{"formula": "ZnMnO2 (zinc manganese oxide)", "sg": "#122", "xc": "hybrid DFT (HSE06)", "calculated minimum vertical gap between the valence and conduction bands [eV]": 2.17}
{"formula": "Cs2Bi2US6", "sg": "C2/m", "xc": "hybrid DFT (HSE06)", "calculated minimum vertical gap between the valence and conduction bands [eV]": 2.70}
{"formula": "Rb2AgPuCl6 (rubidium silver plutonium chloride)", "sg": "#87", "xc": "hybrid DFT (HSE06)", "calculated minimum vertical gap between the valence and conduction bands [eV]": 3.32}
{"formula": "MnGa2O4 (manganese gallate)", "sg": "#227", "xc": "hybrid DFT (HSE06)", "calculated minimum vertical gap between the valence and conduction bands [eV]": 3.20}